DFT results

hydroxylated monoclinic HfO2(-111), with 2.3 terminal OH and 2.3 bridging OH per nm², reaction O-H* + TiI4 → O-TiI3* + HI (first ligand exchange), 1.31 nm² cell
functional: r²SCAN+rVV10
Δμ_⊥ per cell after the step vs. the surface before it (positive outward, any gas product removed): -0.59 e Å

otherwise clean AlN(10-10), reaction AlCl3(g) + NH2* → NH(AlCl2)* + HCl(g) (exchange with a surface group; the two bonds swap partners) at a surface Al atom, a neighbouring N bears H, 1.23 nm² cell
functional: r²SCAN+rVV10
Δμ_⊥ per cell after the step vs. the surface before it (positive outward, any gas product removed): -0.23 e Å

F/α-cristobalite SiO2(101) at a coverage of 4.9 nm⁻², etch step (*O)3SiF + ClF3(g) → (*O)2SiF2 + *OClF2 (ClF3 breaking the Si-O back bond), 1.63 nm² cell
functional: r²SCAN+rVV10
out-of-plane dipole change per cell with the reaction products still adsorbed (relative to the surface before reaction, positive outwards): -0.01 e Å

silicon (001)-2x1 passivated with chlorine except at the sites involved, reaction I* + H* → HI(g) (recombinative desorption) at the two atoms of one dimer (Ge-I and Ge-H), 2.36 nm² cell
functional: r²SCAN+rVV10
change in outward dipole moment per cell from the initial surface to the transition state: 0.33 e Å
net Hirshfeld charge on the reacting I centre at the saddle point: 0.20 e
net Hirshfeld charge on the reacting H centre at the saddle point: 0.04 e
Δμ_⊥ per cell after the step vs. the surface before it (positive outward, any gas product removed): 0.02 e Å

Si(100)(2×1) with two H atoms per dimer (one on each Si), etch step (*Si)2(*SiH)SiF + HF(g) → (*Si)(*SiH)SiF2 + *SiH (HF breaking the Si-Si back bond; doped with P; P in place of a subsurface Si, two bonds from the site), 1.18 nm² cell
functional: r²SCAN+rVV10
remark: a state is metallic, and so sensitive to the k-mesh
change in outward dipole moment per cell from the initial surface to the transition state: -0.10 e Å
TS Hirshfeld charge (reacting F atom): -0.18 e
TS Hirshfeld charge (reacting H atom): 0.02 e

hydroxylated α-Al2O3(0001) surface with 15.3 nm⁻² of bridging OH, reaction O-H* + (O)2Zr(C5H5)(NMe2)* → (O)3Zr(C5H5)* + HNMe2 (later ligand exchange; following O-H* + ZrCp(NMe2)3 → O-Zr(C5H5)(NMe2)2* + HNMe2 and then O-H* + O-Zr(C5H5)(NMe2)2* → (O)2Zr(C5H5)(NMe2)* + HNMe2; the grafted Zr is bonded to three O of the surface), 1.37 nm² cell
functional: r²SCAN+rVV10
remark: the proton has already passed before the step; the saddle may be that of another motion; the starting fragment isn't quite the equation's
change in outward dipole moment per cell from the initial surface to the transition state: -0.07 e Å
net Hirshfeld charge on the reacting Zr centre at the saddle point: 1.02 e
net Hirshfeld charge on the reacting N centre at the saddle point: -0.14 e

β-Si3N4(0001) functionalized with 6.0 NH2 and 6.0 NH per square nanometer, reaction N-H* + Ta(NtBu)(NEt2)3 → N-Ta(NHtBu)(NEt2)3* (addition across a double bond), 1.50 nm² cell
functional: r²SCAN+rVV10
Δμ (outward, per cell), adsorbed products minus pre-step surface: 0.02 e Å

Ge(100)(2×1) with two Br atoms per dimer (one on each Ge), etch step (*Ge)2(*GeBr)GeBr + HCl(g) → (*Ge)2GeBrCl + *GeHBr (HCl breaking the Ge-Ge dimer bond), 1.28 nm² cell
functional: r²SCAN+rVV10
change in outward dipole moment per cell from the initial surface to the transition state: 0.03 e Å
TS Hirshfeld charge (reacting Cl atom): -0.01 e
TS Hirshfeld charge (reacting H atom): 0.01 e
out-of-plane dipole change per cell with the reaction products still adsorbed (relative to the surface before reaction, positive outwards): -0.03 e Å